First-principles data

1. isolated Sn atom in bulk Cu subjected to −0.8 GPa at 380 °C: PBEsol barriers and modes in the five-frequency model (remark: positive pressure is hydrostatic tension) log10 of the solute's D in cm²/s -16.11
2. CoGa2Mg [Pnma, #62]: DFT-r2SCAN energy of formation -0.22 eV per atom
3. Bi impurity in strained Ge(001) under As (ε = −1.5%, Δμ_As = −0.36 eV): our DFT code (LDA) surface energy 0.746 J/m², clearing potential -0.674 eV, distance to a phase boundary 0.31 eV, segregation energy -1.84 eV
4. AlSb with 50% GaSb, doped with 10^16.6 cm⁻³ Mg, grown at 700 °C with anion share 0.5: VASP (PBEsol with hybrid band edges) log10 of the holes per cm³ 16.60, log10 of the solubility per cm³ 19.14, supersaturation -0.786 eV
5. potassium orthovanadate [Pnma, #62]: DFT-r2SCAN energy above competing phases -149 meV/atom
6. Ba2LiMgSi2 [P-4m2, #115]: DFT-PBE volume 28.1 Å³ per atom
7. thulium nitride [Fm-3m, #225]: DFT-HSE06 (remark: 4f levels left out) computed least direct gap 1.52 eV
8. NNiSbTh [P4/nmm, #129]: DFT-r2SCAN density 9.29 g/cm³, energy above competing phases 7 meV/atom, cohesive energy 5.63 eV/atom, states at Fermi level 0.47 per eV per atom
9. AsNThZn [R-3m, #166]: HSE06+D3 net moment 0.00 μB per atom
10. BaO12Sr6 [C2/m, #12]: DFT-r2SCAN volume 15.3 Å³ per atom
11. O4PbSi (100) [I4_1/amd, #141]: r²SCAN+rVV10 ionization potential 8.00 eV
12. Cu Σ11(113) with B: our DFT code (PBE) work of separation 3.04 J/m², segregation energy -1.17 eV per solute, segregation energy of the least bound solute -1.17 eV, boundary expansion 0.246 Å